Si(111), with one H on each top Si atom, etch step (*Si)SiH(OH)2 + HCl(g) → *SiH + SiHCl(OH)2(g) (HCl breaking the last Si-Si back bond), 1.15 nm² cell; transition-state theory on rev-vdW-DF2//r2SCAN+rVV10 (remark: r2SCAN+rVV10 missed its lab check on barriers); log10 of the rate of passage through the TS in s⁻¹ per free site from the gas-phase reactant at 1 Torr and 25 °C: -12.7; log10 of the rate of passage through the TS in s⁻¹ per free site from the gas-phase reactant at 1 Torr and 250 °C: -6.4; log10 of the rate of passage through the TS in s⁻¹ per free site from the gas-phase reactant at 1 Torr and 600 °C: -3.0; log10 of the forward rate constant (s⁻¹) at 25 °C, starting from the adsorbed reactant: -7.5; log10 of the forward rate constant (s⁻¹) at 250 °C, starting from the adsorbed reactant: 0.5; log10 of the forward rate constant (s⁻¹) at 600 °C, starting from the adsorbed reactant: 4.8
a-SiO₂, surface OH number density = 4.1 per nm², etch step (*O)SiF3 + CF2(g) → SiF3-CF2-*O (CF2 inserting into the Si-O back bond; once the site has reacted with 2 HF), one Si at the site coordinated before the step to F at 1.56, 1.57 and 1.57 Å and O at 1.60 Å, 1.45 nm² simulation cell; transition-state theory on RPBE//r2SCAN+rVV10 (remark: r2SCAN+rVV10 missed its lab check on barriers; one patch of a glass that a learned potential made; one site of one small amorphous model; the surface is metastable, as it has a lower form); lg(r/s⁻¹) per free surface site at 25 °C, starting from the gas at a pressure of 1 Torr: -12.5; lg(r/s⁻¹) per free surface site at 250 °C, starting from the gas at a pressure of 1 Torr: -6.9; lg(r/s⁻¹) per free surface site at 600 °C, starting from the gas at a pressure of 1 Torr: -3.7
(2×1) Si₀.₅Ge₀.₅(100) with one hydrogen atom chemisorbed on each atom of the surface dimers, etch step (*Ge)(*GeH)(*Si)SiH + H2O(g) → (*GeH)(*Si)SiH(OH) + *GeH (H2O breaking the Si-Ge back bond), Si site, nearest neighbors before the step: H 1.49 Å, Si 2.36 Å, Ge 2.40 Å, Ge 2.45 Å, bond broken: 2.40 Å, cell area: 1.22 nm²; transition-state theory on HSE06-D3(BJ)//r2SCAN+rVV10 with a ωB97M-V cluster correction (remark: r2SCAN+rVV10 missed its lab check on barriers; one random arrangement of the alloy); log10 of the rate of passage through the TS in s⁻¹ per free site from the gas-phase reactant at 1 Torr and 25 °C: -19.2; log10 of the rate of passage through the TS in s⁻¹ per free site from the gas-phase reactant at 1 Torr and 250 °C: -10.0; log10 of the rate of passage through the TS in s⁻¹ per free site from the gas-phase reactant at 1 Torr and 600 °C: -5.0; log10 of the forward rate constant (s⁻¹) at 25 °C, starting from the adsorbed reactant: -13.9; log10 of the forward rate constant (s⁻¹) at 250 °C, starting from the adsorbed reactant: -3.4
hydrogen-covered germanium (111) surface, reaction SnH4(g) + H* → SnH3* + H2(g) (exchange with a surface group; the two bonds swap partners) at a surface Ge atom, A = 1.25 nm² per surface cell; transition-state theory on r2SCAN+rVV10 (remark: not checked against measurements); log rate (base 10, s⁻¹ per free site) with the gas at 1 Torr as the initial state, at 300 °C: -9.7; log rate (base 10, s⁻¹ per free site) with the gas at 1 Torr as the initial state, at 400 °C: -7.7; log rate (base 10, s⁻¹ per free site) with the gas at 1 Torr as the initial state, at 500 °C: -6.2